Computed values

crystal, space group, theory, remark, enthalpy of mixing ΔH_mix from the C2/m end members Pd2Co8Ni and Cu2Co8Ni [meV/atom]
CuPdCo8Ni, Cm, HSE03, doubtful: it includes the strain energy of another functional's geometry, -7.147